| crystal | symmetry | case | experiment | method | remark | vacuum work function [eV] |
|---|---|---|---|---|---|---|
| NiSi | Pmmn | (010) surface, 16.3 Å film | NiSi (Pnma): work function 4.82 eV | DFT-PBE | - | 4.83 |
| trigonal SeTeTi | P3m1, #156 | free-standing 2D crystal, thickness of 3 layers | - | PBE+D3(BJ) | doubtful | 4.76 |
| tetragonal Ni2ScSi2 | I4/mmm, #139 | (100) surface, 3.8-Å-thick slab | - | DFT-r2SCAN | - | 4.57 |
| Fe | - | (110)-oriented slab, approximately 14 Å thick, with Ru on the outermost Fe sites | - | DFT-PBE | - | 5.18 |
| monoclinic CoFe4 | C2/c, #15 | (001) surface, 4.4-Å-thick slab | - | DFT-PBEsol | doubtful | 4.63 |
| orthorhombic TaW | Cmmm, #65 | (010) surface, 13.7-Å-thick slab | - | DFT-PBEsol | - | 4.88 |
| rocksalt HfN | - | (001) surface, 11.2-Å-thick slab | HfN (Fm-3m): work function 3.7 eV | DFT-PBEsol | doubtful | 2.33 |
| Ni3In2Sb2 | C2/m | (001) surface, 15.4 Å film | - | WC | - | 4.34 |